Computed values

crystal	system	functional	remark	E_slab+ads − E_slab − E_ads,free [eV]
HBr adsorbed on α-cristobalite SiO2(101) with 2.4 × 10¹⁴ OSiMe3 and 2.4 × 10¹⁴ OH per cm²	coverage 0.61 per nm², intact	r2SCAN+rVV10	not checked against measurements; one of several forms of this termination	-0.45